Computed values

Fe2Co3Ni3 in P4mm; PBEsol; density of states within about 0.4 eV of the Fermi level 0.931 states/eV per atom; spin polarisation near the Fermi level -42.98 %; largest spin moment on one atom 2.676 μB
Ni2In3(10-10) slab in P-3m1, thickness t = 7.5 Å; PBE (remark: doubtful: it includes the strain energy of another functional's geometry); surface energy 1.17 J/m²